monoclinic Zn5CdS2SeTe3 (Cm); PET-OMat-S (machine-learned potential); formation energy -0.58 eV/atom